{"compound": "reaction Rh(CH2CHCHCH2)Cp(g) + 47/2 O3(g) → Rh(s) + 9 CO2(g) + 47/2 O2(g) + 11/2 H2O(g)", "method": "CCSD(T) with measured sublimation enthalpies", "ΔH_rxn(298 K) [eV]": -88.26}
{"compound": "α-cristobalite SiO2(101) with 4.9 single silanols per nm²", "system": "C atom (in a molecule with no bond to the surface; bonded to 3 H and C) of intact adsorbed BuSH, coverage 0.61 per nm²", "method": "HSE06 ΔSCF on r²SCAN+rVV10 geometries", "remark": "not checked against measurements", "core-level C 1s binding-energy shift (relative to C bonded to 3 H and C in gaseous BuSH) [eV]": -0.71}
{"compound": "FeSi-type PtAl", "system": "(001) single crystal, transport along [100], fully diffuse surface scattering (p = 0)", "method": "r²SCAN + a Boltzmann size-effect model", "remark": "not checked against measurements; its bulk resistivity comes from a calculation that missed its lab check; leaves out conduction by topological surface states", "ρ_film (5 nm, 295 K) [uOhm cm]": 65.5, "ρ_film (10 nm, 295 K) [uOhm cm]": 45.4, "ρ_film (20 nm, 295 K) [uOhm cm]": 34.1}
{"compound": "gas-phase reaction GeH3F → GeH2 + HF", "method": "ωB97M-V//PBE0-D3(BJ)", "remark": "not checked against measurements", "ΔH‡_298K for a single step [kJ mol⁻¹]": 251.6, "single-step barrier height in Gibbs free energy at 298 K and 1 bar [kJ mol⁻¹]": 247, "single-step barrier height in Gibbs free energy at 500 K and 1 bar [kJ mol⁻¹]": 245, "single-step barrier height in Gibbs free energy at 700 K and 1 bar [kJ mol⁻¹]": 242}
{"compound": "the gas-phase reaction VCl3(NCO) → VCl3 + NCO", "method": "PBE0-D3(BJ)", "remark": "not checked against measurements", "bond dissociation enthalpy at 298 K [kJ mol⁻¹]": 308.2, "entropy change of the reaction at 298 K and 1 bar [J/(mol K)]": 158}
{"compound": "dissociative ionization of gaseous La(NH2) to La + NH2⁺ + 2 e⁻ by electron impact", "method": "r²SCAN-D4//ωB97X-D3(BJ)", "remark": "not checked against measurements; an atom's spin-orbit lowering may be too small", "thermochemical threshold Eth(0 K) [eV]": 14.91}
{"compound": "wurtzite GaN", "space_group": "P63mc", "system": "As on N's site next to P on N's site, charge +2, C1 symmetry, atom: the defect's P, with 4 Ga and 1 As as neighbours", "method": "r²SCAN", "largest wavenumber from the one-atom partial Hessian (rest of the lattice frozen) [1/cm]": 427, "middle principal Einstein frequency of the atom with the rest of the lattice held fixed [1/cm]": 413, "single-atom vibrational frequency in the softest direction with all other atoms frozen [1/cm]": 267}
{"compound": "HfZrO4 (hafnium zirconate)", "space_group": "P-1, No. 2", "system": "carbon at the oxygen position, chemically ordered alloy, 2i lattice site, neighbour shell of 1 Hf, 2 Zr and 1 O with mean radius 2.20 Å", "method": "r²SCAN", "Bader charge of the C atom in charge state +6 [e]": 2.34, "Bader charge of the C atom in charge state +4 [e]": 1.08, "Bader charge of the C atom in charge state +3 [e]": 0.50, "Bader charge of the C atom in charge state +1 [e]": -0.50, "Bader charge of the C atom in charge state -1 [e]": -1.46, "Bader charge of the C atom in charge state -2 [e]": -1.76}
{"compound": "InGaZnO4", "space_group": "P2/m", "system": "vacancy of In, with its cations ordered, in its lowest form at each charge", "method": "HSE", "remark": "not checked against measurements", "E(2-/3-) - E_VBM [eV]": 1.50}
{"compound": "hydroxylated m-HfO2(-111) with terminal and bridging OH coverages of 2.3 and 2.3 nm⁻²", "system": "N atom (bonded to 3 C, and to Hf of the surface) of intact adsorbed NEt3, at a coverage of 0.76/nm²", "method": "HSE06 ΔSCF on r²SCAN+rVV10 geometries", "remark": "not checked against measurements", "core-level N 1s binding-energy shift (relative to N bonded to 3 C in gaseous NEt3) [eV]": 0.43}
{"compound": "pristine (010) facet of Pnma NiSi (smallest lattice constant b)", "system": "surface Si atom (bonded to 4 Ni and Si, and to O of the adsorbate; 0.1 Å above the adsorbate-free surface's top heavy atom) beside intact adsorbed SiMe3(OMe), at a coverage of 0.89/nm²", "method": "PBEsol ΔSCF on r²SCAN+rVV10 geometries", "remark": "its lab check passed, but had no case like this; the thin slab distorts; the surface is metastable, as it has a lower form", "binding energy Eb of the silicon 2p3/2 level with respect to the Fermi energy after calibration to one experimental line [eV]": 100.25, "ΔEB(Si 2p3/2) relative to the substrate line [eV]": 0.49}
{"compound": "β-Si3N4(0001) with 6.0 NH2 and 6.0 NH per nm²", "system": "Mo atom (in C5MoO5; bonded to 5 C, and to N of the surface) of the adsorbed product of the step Mo(CO)6 → Mo(CO)5* + CO, coverage 0.67 per nm²", "method": "HSE06 ΔSCF on r²SCAN+rVV10 geometries", "remark": "its lab check passed, but had no case like this; its calibration, in a metal, may not carry over; the product may have lower forms; less sure for a transition metal in a compound", "Mo 3d5/2 BE (vs. E_vac of the adsorbate-free surface, one-point calibration to experiment) [eV]": 232.43}
{"compound": "HI adsorbed on Si-terminated NbSi2(10-12)", "method": "r²SCAN+rVV10//rev-vdW-DF2", "remark": "the same calculation in rev-vdW-DF2 missed its lab check", "E_ads (negative if bound) [eV]": -0.39}
{"compound": "amorphous mixed oxide of indium, gallium and zinc in the atomic proportions 3:2:1", "system": "O atom (of a hydroxyl; neighbours In at 2.04 Å (which has 5 O), In at 2.16 Å (6 O); H at 0.984 Å; 0.98 Å from the defect) at interstitial H (charge -1; as a hydroxyl; nearest metals In at 2.6 Å, In at 2.7 Å, In at 2.9 Å, In at 2.9 Å and Ga at 3.2 Å)", "method": "HSE06 on r²SCAN geometries", "remark": "such values missed their lab check; a learned potential made the glass; it may ionize in a larger cell; metals trap two of the electrons, and in HSE06 such forms are almost never as stable as charge +1; the sign means little, as η is near 1", "electric quadrupole coupling constant C_Q of the O-17 nucleus [MHz]": 6.21, "EFG asymmetry parameter η": 0.76}
{"compound": "zincblende indium monoarsenide", "system": "oxygen at the arsenic position, [defect] = 1×10²⁰ cm⁻³, q = +1, ignoring scattering from mobile carriers", "method": "r²SCAN + T-matrix and Boltzmann transport", "remark": "this method missed its lab check on dopants that give free carriers; the defect's scattering is probably a little low; the host's gap nearly or wholly closes in this functional; rough, as an atom is too loosely held to be harmonic", "reduction in lattice thermal conductivity at 300 K [%]": 67, "additional thermal resistivity at 300 K [m K/kW]": 82}
{"compound": "bare Cu(111)", "system": "reaction [CH3O3S]* + Ru(EtCp)2 → EtCp* + [CH3O3S]Ru(EtCp) (Ru(EtCp)2 = bis(ethylcyclopentadienyl)ruthenium) at a full inhibitor layer of methanesulfonic acid (bound by MeSO3H → CH3SO3* + ½ H2; 5.4 per nm²), 1.48 nm² cell", "method": "r²SCAN+rVV10", "remark": "not checked against measurements; a higher saddle may lie on the way; a surface atom is drawn up, over an unknown barrier; an inhibitor lifts off the surface, over an unknown barrier; from a constrained structure, not a true saddle; the reference layer relaxed to a lower form; the true top may be higher", "ETS − E(separated reactants) [eV]": 3.54, "ΔE‡ (from the adsorbed state) [eV]": 4.20}